{"compound": "amorphous In2O3", "system": "In atom (neighbours O at 2.17, 2.18, 2.20, 2.24 and 2.26 Å; nearest metal In at 3.17 Å; 1.98 Å from the defect) at an O vacancy (charge +1; the missing O was bonded to 3 In; nearest metals In at 1.9 Å, In at 2.0 Å, In at 2.9 Å, In at 3.6 Å and In at 3.7 Å)", "method": "r²SCAN", "remark": "a learned potential made the glass; it may ionize in a larger cell; this form is never the stable one in HSE06", "s-projected atomic spin population (PAW sphere) [electrons]": 0.046, "spin-up minus spin-down p occupancy of the atom's PAW sphere [electrons]": 0.032, "d spin density integrated over the atom's PAW sphere [electrons]": 0.006}
{"compound": "amorphous In-Zn mixed oxide with a molar In-to-Zn ratio of 1:2", "system": "O atom (neighbours Zn at 1.93 Å (which has 3 O), Zn at 2.02 Å (4 O), In at 2.17 Å (6 O), In at 2.31 Å (6 O); 2.81 Å from the defect) at an O vacancy (charge +1; the missing O was bonded to 4 Zn; nearest metals Zn at 1.9 Å, Zn at 1.9 Å, Zn at 2.0 Å, Zn at 2.4 Å and Zn at 3.4 Å)", "method": "HSE06 on r2SCAN geometries", "remark": "a learned potential made the glass; it may ionize in a larger cell; this form is never the stable one in HSE06", "s-projected atomic spin population (PAW sphere) [electrons]": 0.005, "spin-up minus spin-down p occupancy of the atom's PAW sphere [electrons]": 0.034}
{"compound": "a-In–Ga–Zn–O with cation ratio In:Ga:Zn = 1:3:2", "system": "O atom (neighbours Ga at 1.86 Å (which has 3 O), Zn at 2.00 Å (4 O), Zn at 2.10 Å (5 O), In at 2.19 Å (5 O); 2.54 Å from the defect) at an O vacancy (charge +1; the missing O was bonded to 2 Ga and 1 Zn; nearest metals Ga at 1.8 Å, Ga at 1.8 Å, Zn at 2.1 Å, Ga at 2.9 Å and Zn at 3.5 Å)", "method": "HSE06 on r2SCAN geometries", "remark": "a learned potential made the glass; this form is never the stable one in HSE06", "s-projected atomic spin population (PAW sphere) [electrons]": 0.004, "spin-up minus spin-down p occupancy of the atom's PAW sphere [electrons]": 0.073}
{"compound": "amorphous InGaZnO4 of low density (5.53 g/cm³)", "system": "In atom (neighbours O at 2.10, 2.11, 2.11, 2.15 and 2.23 Å; nearest metal Zn at 3.03 Å; 5.03 Å from the defect) at an O vacancy (charge +1; the missing O was bonded to 3 In and 1 Ga; nearest metals In at 1.8 Å, Ga at 2.0 Å, In at 2.5 Å, In at 2.6 Å and Zn at 3.2 Å)", "method": "LAK on r2SCAN geometries", "remark": "a learned potential made the glass; this form is never the stable one in HSE06", "s-projected atomic spin population (PAW sphere) [electrons]": 0.005, "spin-up minus spin-down p occupancy of the atom's PAW sphere [electrons]": 0.003, "d spin density integrated over the atom's PAW sphere [electrons]": 0.001}
{"compound": "a-In–Ga–Zn–O with cation ratio In:Ga:Zn = 1:1:2", "system": "H atom (neighbours Zn at 2.20 Å (which has 4 O), In at 2.25 Å (5 O); nearest O at 1.83 and 2.63 Å; H at 0.787 Å) at an O vacancy holding two H (charge +1; as H2; the missing O was bonded to 2 In and 2 Zn; nearest metals In at 2.1 Å, Zn at 2.3 Å, In at 2.6 Å, Zn at 3.0 Å and Ga at 3.4 Å)", "method": "HSE06 on r2SCAN geometries", "remark": "a learned potential made the glass; it may ionize in a larger cell; this form is never the stable one in HSE06", "s-projected atomic spin population (PAW sphere) [electrons]": 0.033}
{"compound": "amorphous Ga-Zn oxide (Ga:Zn = 5:1)", "system": "Ga atom (neighbours O at 1.82, 1.83, 1.87 and 1.87 Å; nearest metal Ga at 3.05 Å; 4.28 Å from the defect) at an O vacancy holding one H (charge 0; as H on metal; the missing O was bonded to 3 Ga; nearest metals Ga at 1.7 Å, Ga at 2.2 Å, Ga at 2.3 Å, Zn at 3.2 Å and Ga at 3.5 Å)", "method": "LAK on r2SCAN geometries", "remark": "a learned potential made the glass; this form is never the stable one in HSE06", "s-projected atomic spin population (PAW sphere) [electrons]": 0.004, "spin-up minus spin-down p occupancy of the atom's PAW sphere [electrons]": 0.003, "d spin density integrated over the atom's PAW sphere [electrons]": 0.001}
{"compound": "a-In–Ga–Zn–O with cation ratio In:Ga:Zn = 2:1:2", "system": "In atom (neighbours O at 2.09, 2.12, 2.20, 2.21 and 2.25 Å; nearest metal In at 3.09 Å; 2.49 Å from the defect) at an O vacancy holding two H (charge +1; as two H on metals; the missing O was bonded to 3 In and 1 Zn; nearest metals In at 2.0 Å, Zn at 2.1 Å, In at 2.3 Å, In at 2.5 Å and Zn at 3.6 Å)", "method": "r²SCAN", "remark": "a learned potential made the glass; the structure isn't a minimum in HSE06; this form is never the stable one in HSE06", "s-projected atomic spin population (PAW sphere) [electrons]": -0.002, "spin-up minus spin-down p occupancy of the atom's PAW sphere [electrons]": -0.001, "d spin density integrated over the atom's PAW sphere [electrons]": 0.002}
{"compound": "a-In–Ga–Zn–O with cation ratio In:Ga:Zn = 1:2:1", "system": "Ga atom (neighbours O at 1.94, 1.94, 2.00 and 2.09 Å; nearest metal Zn at 2.90 Å; 1.97 Å from the defect) with the most spin in its sphere at an O vacancy holding two H (charge +1; as H2; the missing O was bonded to 1 In, 1 Ga and 1 Zn; nearest metals Ga at 2.0 Å, Zn at 2.0 Å, In at 2.9 Å, Ga at 3.1 Å and Ga at 3.2 Å)", "method": "HSE06 on r2SCAN geometries", "remark": "a learned potential made the glass; this form is never the stable one in HSE06", "s-projected atomic spin population (PAW sphere) [electrons]": 0.111, "spin-up minus spin-down p occupancy of the atom's PAW sphere [electrons]": 0.110, "d spin density integrated over the atom's PAW sphere [electrons]": 0.009}
{"compound": "amorphous In-Zn mixed oxide with a molar In-to-Zn ratio of 1:3", "system": "O atom (neighbours Zn at 1.98 Å (which has 3 O), Zn at 2.06 Å (4 O), In at 2.16 Å (5 O), Zn at 2.21 Å (4 O); 1.69 Å from the defect) at an O vacancy (charge +1; the missing O was bonded to 1 In and 3 Zn; nearest metals Zn at 1.6 Å, In at 2.1 Å, Zn at 2.1 Å, Zn at 2.5 Å and Zn at 3.1 Å)", "method": "LAK on r2SCAN geometries", "remark": "a learned potential made the glass; it may ionize in a larger cell; this form is never the stable one in HSE06", "s-projected atomic spin population (PAW sphere) [electrons]": 0.007, "spin-up minus spin-down p occupancy of the atom's PAW sphere [electrons]": 0.052}
{"compound": "a-In–Ga–Zn–O with cation ratio In:Ga:Zn = 5:1:6", "system": "In atom (neighbours O at 2.14, 2.15, 2.16, 2.18, 2.20 and 2.33 Å; nearest metal Zn at 3.13 Å; 5.2 Å from the defect) at an O vacancy (charge +1; the missing O was bonded to 2 In and 2 Zn; nearest metals In at 2.0 Å, Zn at 2.0 Å, In at 2.5 Å, Zn at 2.7 Å and Zn at 3.1 Å)", "method": "HSE06 on r2SCAN geometries", "remark": "a learned potential made the glass; it may ionize in a larger cell; this form is never the stable one in HSE06", "s-projected atomic spin population (PAW sphere) [electrons]": 0.010, "spin-up minus spin-down p occupancy of the atom's PAW sphere [electrons]": 0.006, "d spin density integrated over the atom's PAW sphere [electrons]": 0.001}
{"compound": "a-In–Ga–Zn–O with cation ratio In:Ga:Zn = 4:1:1", "system": "In atom (neighbours O at 2.05, 2.14, 2.16 and 2.25 Å; nearest metal In at 3.38 Å; 1.98 Å from the defect) at an O vacancy (charge +1; the missing O was bonded to 2 In and 1 Ga; nearest metals In at 1.9 Å, In at 2.0 Å, Ga at 2.8 Å, In at 3.2 Å and In at 4.0 Å)", "method": "r²SCAN", "remark": "a learned potential made the glass; it may ionize in a larger cell; this form is never the stable one in HSE06", "s-projected atomic spin population (PAW sphere) [electrons]": 0.050, "spin-up minus spin-down p occupancy of the atom's PAW sphere [electrons]": 0.044, "d spin density integrated over the atom's PAW sphere [electrons]": 0.007}
{"compound": "amorphous In-Ga mixed oxide with a molar In-to-Ga ratio of 1:1", "system": "In atom (neighbours O at 2.04, 2.08, 2.09, 2.22 and 2.29 Å; nearest metal Ga at 3.24 Å; 5.14 Å from the defect) at an O vacancy (charge +1; the missing O was bonded to 3 Ga; nearest metals Ga at 2.0 Å, Ga at 2.0 Å, Ga at 2.4 Å, In at 3.4 Å and Ga at 3.7 Å)", "method": "LAK on r2SCAN geometries", "remark": "a learned potential made the glass; it may ionize in a larger cell; this form is never the stable one in HSE06", "s-projected atomic spin population (PAW sphere) [electrons]": 0.010, "spin-up minus spin-down p occupancy of the atom's PAW sphere [electrons]": 0.004, "d spin density integrated over the atom's PAW sphere [electrons]": 0.001}
{"compound": "amorphous Ga-Zn mixed oxide with a molar Ga-to-Zn ratio of 2:1", "system": "Ga atom (neighbours O at 1.80, 1.81, 1.83 and 1.89 Å; nearest metal Zn at 3.00 Å; 4.66 Å from the defect) at an O vacancy holding one H (charge 0; as H on metal; the missing O was bonded to 3 Ga; nearest metals Ga at 1.6 Å, Ga at 2.1 Å, Ga at 2.1 Å, Zn at 3.4 Å and Ga at 3.5 Å)", "method": "LAK on r2SCAN geometries", "remark": "a learned potential made the glass; this form is never the stable one in HSE06", "s-projected atomic spin population (PAW sphere) [electrons]": 0.003, "spin-up minus spin-down p occupancy of the atom's PAW sphere [electrons]": 0.005, "d spin density integrated over the atom's PAW sphere [electrons]": 0.001}
{"compound": "amorphous Ga-Zn mixed oxide with a molar Ga-to-Zn ratio of 1:1", "system": "Zn atom (neighbours O at 1.88, 1.97 and 2.01 Å; nearest metal Zn at 2.81 Å; 1.7 Å from the defect) at an O vacancy (charge +1; the missing O was bonded to 1 Ga and 3 Zn; nearest metals Zn at 1.6 Å, Zn at 1.7 Å, Zn at 2.4 Å, Ga at 3.1 Å and Ga at 3.3 Å)", "method": "HSE06 on r2SCAN geometries", "remark": "a learned potential made the glass; this form is never the stable one in HSE06", "s-projected atomic spin population (PAW sphere) [electrons]": 0.065, "spin-up minus spin-down p occupancy of the atom's PAW sphere [electrons]": 0.063, "d spin density integrated over the atom's PAW sphere [electrons]": 0.006}
{"compound": "amorphous In-Zn mixed oxide with a molar In-to-Zn ratio of 1:5", "system": "Zn atom (neighbours O at 1.86, 1.91, 1.98 and 2.09 Å; H at 1.81 Å; nearest metal In at 2.90 Å; 1.81 Å from the defect) at interstitial H (charge 0; as H on metal; nearest metals Zn at 1.8 Å, In at 2.0 Å, Zn at 2.8 Å, Zn at 2.9 Å and Zn at 3.0 Å)", "method": "r²SCAN", "remark": "a learned potential made the glass; the structure isn't a minimum in HSE06; this form is never the stable one in HSE06", "s-projected atomic spin population (PAW sphere) [electrons]": -0.012, "spin-up minus spin-down p occupancy of the atom's PAW sphere [electrons]": -0.007, "d spin density integrated over the atom's PAW sphere [electrons]": 0.073}
{"compound": "amorphous In-Ga-Zn oxide (In:Ga:Zn = 1:3:6)", "system": "Zn atom (neighbours O at 1.93, 1.95 and 2.09 Å; nearest metal Ga at 2.68 Å; 4.52 Å from the defect) at an O vacancy holding one H (charge 0; as H on metal; the missing O was bonded to 1 Ga and 3 Zn; nearest metals Ga at 1.8 Å, Zn at 2.0 Å, Zn at 2.0 Å, Zn at 2.6 Å and In at 3.3 Å)", "method": "r²SCAN", "remark": "a learned potential made the glass; this form is never the stable one in HSE06", "s-projected atomic spin population (PAW sphere) [electrons]": 0.010, "spin-up minus spin-down p occupancy of the atom's PAW sphere [electrons]": 0.029, "d spin density integrated over the atom's PAW sphere [electrons]": 0.034}
{"compound": "a-In–Ga–Zn–O with cation ratio In:Ga:Zn = 1:4:1", "system": "O atom (neighbours Ga at 1.88 Å (which has 4 O), Ga at 1.88 Å (4 O), In at 2.16 Å (5 O); 2.19 Å from the defect) at an O vacancy (charge +1; the missing O was bonded to 1 In and 2 Ga; nearest metals Ga at 1.8 Å, Ga at 1.9 Å, In at 2.2 Å, Ga at 3.0 Å and Ga at 3.2 Å)", "method": "HSE06 on r2SCAN geometries", "remark": "a learned potential made the glass; this form is never the stable one in HSE06", "s-projected atomic spin population (PAW sphere) [electrons]": 0.008, "spin-up minus spin-down p occupancy of the atom's PAW sphere [electrons]": 0.094}
{"compound": "amorphous In-Ga mixed oxide with a molar In-to-Ga ratio of 1:5", "system": "O atom (neighbours Ga at 1.89 Å (which has 4 O), Ga at 1.89 Å (4 O), Ga at 1.94 Å (3 O); 3.2 Å from the defect) at an O vacancy holding one H (charge 0; as H on metal; the missing O was bonded to 1 In and 2 Ga; nearest metals Ga at 1.8 Å, Ga at 2.0 Å, In at 2.1 Å, Ga at 3.6 Å and Ga at 3.6 Å)", "method": "LAK on r2SCAN geometries", "remark": "a learned potential made the glass; it may ionize in a larger cell; this form is never the stable one in HSE06", "s-projected atomic spin population (PAW sphere) [electrons]": 0.009, "spin-up minus spin-down p occupancy of the atom's PAW sphere [electrons]": 0.038}
{"compound": "amorphous In-Ga-Zn oxide (In:Ga:Zn = 2:3:1)", "system": "Ga atom (neighbours O at 1.78, 1.82 and 1.91 Å; nearest metal In at 3.09 Å; 1.77 Å from the defect) at an O vacancy (charge +1; the missing O was bonded to 2 In and 1 Ga; nearest metals In at 1.7 Å, Ga at 1.8 Å, In at 2.5 Å, Ga at 2.9 Å and Zn at 3.0 Å)", "method": "r²SCAN", "remark": "a learned potential made the glass; this form is never the stable one in HSE06", "s-projected atomic spin population (PAW sphere) [electrons]": 0.037, "spin-up minus spin-down p occupancy of the atom's PAW sphere [electrons]": 0.069, "d spin density integrated over the atom's PAW sphere [electrons]": 0.014}
{"compound": "amorphous Ga2O3", "system": "Ga atom (neighbours O at 1.84, 1.89, 1.93, 2.03 and 2.07 Å; nearest metal Ga at 2.91 Å; 5.22 Å from the defect) at an O vacancy (charge +1; the missing O was bonded to 3 Ga; nearest metals Ga at 1.9 Å, Ga at 2.2 Å, Ga at 2.6 Å, Ga at 2.7 Å and Ga at 2.9 Å)", "method": "HSE06 on r2SCAN geometries", "remark": "a learned potential made the glass; this form is never the stable one in HSE06", "s-projected atomic spin population (PAW sphere) [electrons]": 0.002, "spin-up minus spin-down p occupancy of the atom's PAW sphere [electrons]": 0.001, "d spin density integrated over the atom's PAW sphere [electrons]": 0.001}
{"compound": "a-In–Ga–Zn–O with cation ratio In:Ga:Zn = 1:1:4", "system": "Zn atom (neighbours O at 1.88, 1.91 and 1.93 Å; nearest metal Zn at 2.87 Å; 2.27 Å from the defect) at an O vacancy (charge +1; the missing O was bonded to 4 Zn; nearest metals Zn at 1.9 Å, Zn at 2.1 Å, Zn at 2.3 Å, Zn at 3.1 Å and In at 3.5 Å)", "method": "HSE06 on r2SCAN geometries", "remark": "a learned potential made the glass; this form is never the stable one in HSE06", "s-projected atomic spin population (PAW sphere) [electrons]": 0.003, "spin-up minus spin-down p occupancy of the atom's PAW sphere [electrons]": 0.009, "d spin density integrated over the atom's PAW sphere [electrons]": 0.012}
{"compound": "amorphous Ga-Zn mixed oxide with a molar Ga-to-Zn ratio of 1:2", "system": "O atom (neighbours Ga at 1.82 Å (which has 3 O), Zn at 1.96 Å (5 O), Zn at 2.04 Å (4 O); 3.03 Å from the defect) at an O vacancy (charge +1; the missing O was bonded to 1 Ga and 2 Zn; nearest metals Zn at 1.4 Å, Ga at 1.8 Å, Zn at 3.0 Å, Zn at 3.3 Å and Ga at 3.4 Å)", "method": "HSE06 on r2SCAN geometries", "remark": "a learned potential made the glass; this form is never the stable one in HSE06", "s-projected atomic spin population (PAW sphere) [electrons]": 0.005, "spin-up minus spin-down p occupancy of the atom's PAW sphere [electrons]": 0.056}
{"compound": "amorphous In-Ga oxide (In:Ga = 2:1)", "system": "In atom (neighbours O at 2.08, 2.12, 2.17, 2.21 and 2.42 Å; nearest metal In at 3.18 Å; 2.01 Å from the defect) at an O vacancy (charge +1; the missing O was bonded to 2 In and 1 Ga; nearest metals Ga at 1.9 Å, In at 2.0 Å, In at 2.7 Å, In at 3.3 Å and In at 3.5 Å)", "method": "LAK on r2SCAN geometries", "remark": "a learned potential made the glass; it may ionize in a larger cell; this form is never the stable one in HSE06", "s-projected atomic spin population (PAW sphere) [electrons]": 0.032, "spin-up minus spin-down p occupancy of the atom's PAW sphere [electrons]": 0.034, "d spin density integrated over the atom's PAW sphere [electrons]": 0.009}
{"compound": "amorphous In-Ga mixed oxide with a molar In-to-Ga ratio of 1:2", "system": "O atom (neighbours Ga at 1.82 Å (which has 4 O), Ga at 1.98 Å (5 O), In at 2.11 Å (5 O); 2.43 Å from the defect) at an O vacancy (charge +1; the missing O was bonded to 1 In and 2 Ga; nearest metals Ga at 1.8 Å, Ga at 2.0 Å, In at 2.3 Å, In at 3.3 Å and Ga at 3.5 Å)", "method": "LAK on r2SCAN geometries", "remark": "a learned potential made the glass; it may ionize in a larger cell; this form is never the stable one in HSE06", "s-projected atomic spin population (PAW sphere) [electrons]": 0.009, "spin-up minus spin-down p occupancy of the atom's PAW sphere [electrons]": 0.044}
{"compound": "amorphous In-Ga-Zn oxide (In:Ga:Zn = 10:1:1)", "system": "In atom (neighbours O at 2.15, 2.16, 2.17 and 2.17 Å; nearest metal In at 3.24 Å; 1.95 Å from the defect) with the most spin in its sphere at an O vacancy (charge +1; the missing O was bonded to 3 In; nearest metals In at 2.0 Å, In at 2.2 Å, In at 2.3 Å, In at 3.1 Å and In at 3.6 Å)", "method": "r²SCAN", "remark": "a learned potential made the glass; it may ionize in a larger cell; this form is never the stable one in HSE06", "s-projected atomic spin population (PAW sphere) [electrons]": 0.078, "spin-up minus spin-down p occupancy of the atom's PAW sphere [electrons]": 0.062, "d spin density integrated over the atom's PAW sphere [electrons]": 0.008}